SOGGA gives the tetragonal Co$_3$Ni$_2$Pt(001) surface (I4$_1$/amd) (15.8 Å thick film) a density of electronic states g(E) within roughly 0.2 eV on either side of the Fermi level of 1.235 states/eV per atom, a near-E$_F$ spin polarization of -75.59 % and a maximum spin magnetic moment on a single atom of 1.929 Bohr magnetons.
DFT-PBEsol predicts that tetragonal BaGeP$_2$ (I-42d) has a θ$_D$ from elastic constants of 260.1 K.
DFT-PBEsol predicts that a neutral Sb vacancy (site 3 of 7) in orthorhombic Al$_2$Ga$_3$In$_2$Sb$_7$ (Imm2) (pure-element reservoirs, 28-atom supercell) has an energy of formation of 2.0 eV.
DFT-HSE06 gives the alpha-molybdenum monoboride(100) surface (4.7 Å thick film) a work function φ of 4.1 eV.
DFT-HSE06 gives tetragonal Ba$_2$Ge$_2$MgO$_7$ (P-42$_1$m) a computed widest DOS gap near the Fermi level E$_F$ of 5.527 eV and a computed energy gap between occupied and unoccupied states of 5.527 eV.
PET-OMat-S+D3(BJ) (machine-learned potential) predicts that orthorhombic HKSn (Ama2) (remark: without LO-TO splitting) has a highest phonon wavenumber at q = 0 (without LO–TO splitting) of 1406 cm⁻¹.
PET-MAD-S 1.6 (machine-learned potential) predicts that a neutral Pd vacancy (site 3 of 3) in tetragonal GaPd$_4$Sn$_3$Y$_2$ (P-4m2) (pure-element reservoirs, 30-atom supercell) has an energy of formation of 0.9 eV.
TASK predicts that monoclinic Ba$_2$S$_5$SnSr$_2$ (Cm) has a m$_e$* of 0.29 m₀.
r2SCAN+rVV10 predicts that rhombohedral Ni$_6$Ta$_7$ (R-3m) has an atomic volume of 14 Å3/atom.
r2SCAN+rVV10 gives rhombohedral CoF$_6$Pt (R-3) a maximum spin magnetic moment on a single atom of 2.689 Bohr magnetons.
DFT-r2SCAN gives a neutral C vacancy in GeSiC (P-3m1) (24-atom cell) a density of electronic states g(E) within roughly 0.4 eV on either side of the Fermi level of 0.143 states/eV per atom.
DFT-HSE06 predicts that a (110) slab of CuScSe$_2$ (thickness ≈ 11 Å, indices referred to the ordered cell) has a computed energy band gap of 1.8 eV.
HISS predicts that Sc replacing Zr in monoclinic CaP$_4$Y$_2$Zr (P2/m) (site fraction 1/4) has a density of electronic states g(E) within roughly 0.4 eV on either side of the Fermi level of 0.137 states/eV per atom.
DFT-HSE06 gives monoclinic O$_7$PbTi$_3$ (P2$_1$/m) a computed widest DOS gap near the Fermi level E$_F$ of 3.410 eV and a computed energy gap between occupied and unoccupied states of 3.410 eV.
DFT-HSE06 gives RbGd2CuS4 (Cmcm) a computed widest DOS gap near the Fermi level E$_F$ of 1.613 eV, a computed energy gap between occupied and unoccupied states of 1.613 eV and a maximum spin magnetic moment on a single atom of 7.006 Bohr magnetons.
DFT-HSE06 gives the (11-20) surface of Rb2MgFeH6 (P-3m1) (9.0 Å film) an IP of 3.9 eV.
DFT (LDA) predicts that the L12 AuCu$_3$(311) surface (5.6 Å thick film) has a work function φ of 4.8 eV.
DFT-HSE06 predicts that hexagonal Mn$_2$Te$_3$ (P6$_3$/mcm) has a net magnetization of 1.5 μB/atom.
SCAN+rVV10 predicts that orthorhombic AlInS$_2$Se (Cmc2$_1$) has a harmonic average of the effective mass of holes over crystal directions of 0.903 m₀.
DFT-r2SCAN gives orthorhombic CaO$_3$Zn$_2$ (Immm) an atomic volume of 12 Å3/atom.
OFR2 predicts that Hf replacing Pd (next to 9 Pd and 5 Ti) in tetragonal Pd$_5$Ti$_3$ (P4/mmm) (site fraction 1/20) has a density of electronic states g(E) within roughly 0.4 eV on either side of the Fermi level of 0.882 states/eV per atom.
DFT-r2SCAN gives monoclinic AcBiLi$_2$RbSb (C2/m) a transverse wave speed c$_T$ in a polycrystalline solid of 1.880 km/s and a θ$_D$ from elastic constants of 192.3 K.
DFT-r2SCAN gives a neutral Cd vacancy in rhombohedral CdMg$_2$O$_6$Te (R3) (pure-element reservoirs, 40-atom supercell) an energy of formation of 6.1 eV.
DFT-PBEsol gives neutral H in an interstitial position in trigonal Br$_6$CdSbTl (P312) (pure-element reservoirs, 27-atom supercell) an energy of formation of 1.6 eV.